## tetragonal VCoPtPd(100) surface [I-4m2, #119], slab thickness = 3.7 Å
PBEsol results
remark: doubtful
surface energy γ: 2.48 J/m²

## monoclinic ScCl2Br [C2/m, #12]
Hartree-Fock results
calculated E_gap: 12.29 eV

## orthorhombic V4AuAlB2 [Amm2, #38]
r2SCAN results
average DOS within approximately ±0.4 eV of the Fermi level: 0.522 states/eV per atom

## trigonal Hf3S3Se2Te [P3m1, #156], neutral selenium antisite on the tellurium site (Se_Te), 36-atom host supercell, chemical potentials taken from the elemental phases
LDA results
remark: doubtful: it includes the strain energy of another functional's geometry
defect formation enthalpy ΔH_f: -0.72 eV

## rhombohedral PtPd3Al3Ge [R3, #146], lithium incorporated on the palladium sublattice (Li_Pd), 1 out of 12
HISS results
average DOS within approximately ±0.4 eV of the Fermi level: 0.220 states/eV per atom

## tetragonal Co2CuAl3 [P4/mmm, #123]
PBEsol results
K_0: 169 GPa

## MgPb6S7 [P-1]
AM05 results
calculated largest energy gap near the Fermi level: 0.762 eV
calculated gap between the highest occupied and lowest unoccupied levels: 0.762 eV

## tetragonal Ti2TaFe [P4/mmm, #123]
PET-OMat-S (machine-learned potential) results
min. optical phonon freq. at Γ (imag. as negative): 137.1 1/cm

## monoclinic Ge11Si [C2, #5], tin incorporated on the germanium sublattice (Sn_Ge) (site 4 of 8), 1 out of 33
r2SCAN+SOC results
calculated largest energy gap near the Fermi level: 0.289 eV
calculated gap between the highest occupied and lowest unoccupied levels: 0.289 eV

## tetragonal RuPtNi2(100) surface [I-4m2, #119], slab thickness = 5.4 Å
PBEsol results
surface energy γ: 2.77 J/m²

## orthorhombic Mn6Co5Ni [Immm, #71]
r2SCAN+rVV10 results
mean atomic volume: 11.5 Å³ per atom

## cubic Ti2Ir6B [Fm-3m, #225], neutral vacant boron site (Va_B), 36 atoms/cell
r2SCAN results
average outward displacement of the defect's nearest neighbors: -0.083 Å
largest atomic shift in the host crystal: 0.083 Å

## B20 PtAl [P213, #198], silicon incorporated on the aluminum sublattice (Si_Al), 1 out of 16
PET-OMat-S (machine-learned potential) results
substitution energy E_sub: 0.99 eV

## orthorhombic IrAg2Zn8 [Immm, #71]
PBEsol results
average DOS within approximately ±0.4 eV of the Fermi level: 0.264 states/eV per atom

## rhombohedral InGa3Al3N7 [R3m, #160]
r2SCAN results
calculated largest energy gap near the Fermi level: 1.490 eV
calculated gap between the highest occupied and lowest unoccupied levels: 1.490 eV

## VNi2Ga [Fm-3m], (110) surface, 8.1 Å film
PBEsol results
surface energy γ: 2.05 J/m²

## TiMnTe8 [P422]
rev-vdW-DF2 results
mean atomic volume: 28.6 Å³ per atom

## cubic BaCa3Pd [Pm-3m, #221], neutral boron interstitial defect (B_i), 40 atoms/cell
v2-sregTM results
average DOS within approximately ±0.4 eV of the Fermi level: 0.900 states/eV per atom

## orthorhombic VFe3 [Fmmm, #69]
MS-B86bl results
remark: doubtful
total magnetic moment per atom: 1.43 Bohr magnetons per atom

## cubic Rh8Al7Sb [Fd-3m, #227], far configuration
r2SCAN results
minimum distance between the two antimony atoms: 5.231 Å

## rhombohedral Li2PbGeCl6 [R3, #146], nickel incorporated on the lithium sublattice (Ni_Li) (site 1 of 2), 1 out of 6
HSE06 results
remark: doubtful: it includes the strain energy of another functional's geometry
substitution energy E_sub: 2.73 eV

## monoclinic LiRuO3 [C2/m, #12]
vdW-DF2 results
average DOS within approximately ±0.4 eV of the Fermi level: 0.482 states/eV per atom

## tetragonal In2GaTe3 [I4/mmm, #139]
SCAN+rVV10 results
average DOS within approximately ±0.2 eV of the Fermi level: 0.431 states/eV per atom

## trigonal VCl3 (vanadium trichloride) [P-31m, #162], neutral vacant chlorine site (Va_Cl), V-rich case, periodic cell with 24 atoms
rVV10 results
defect formation enthalpy ΔH_f: 0.64 eV

## monoclinic Cd3HgSe2Te2 [Cm, #8], sulfur incorporated on the tellurium sublattice (S_Te) (next to 2 Cd and 2 Hg), 1 out of 8
PBEsol results
substitution energy E_sub: -0.27 eV

## orthorhombic TiPdSi(001) surface [Pnma, #62], slab thickness = 11.0 Å
r2SCAN results
electron work function: 3.92 eV

## Nb2In5, (100) slab, ~10 Å thick
HSE06 results
calculated E_gap: 0.00 eV

## cubic Fe14CoPt [Pm-3m, #221]
r2SCAN results
a: 5.764 Å

## monoclinic Ga2Al2NP3 [Cm, #8]
PET-OMAD-S+D3(BJ) (machine-learned potential) results
remark: without LO-TO splitting
highest phonon wavenumber at q = 0 (without LO–TO splitting): 583 1/cm

## tetragonal NiBiO4(100) surface [I41md, #109], slab thickness = 10.0 Å
HSE06 results
maximum site-projected spin moment: 1.232 μ_B

## hcp calcium metal(0001) surface, slab thickness = 12.8 Å
r2SCAN+D4 results
remark: doubtful
average DOS within approximately ±0.2 eV of the Fermi level: 1.290 states/eV per atom

## cubic barium silicide, gallium incorporated on the silicon sublattice (Ga_Si), with 12.5% gallium
optB88-vdW results
calculated gap between the highest occupied and lowest unoccupied levels: 0.000 eV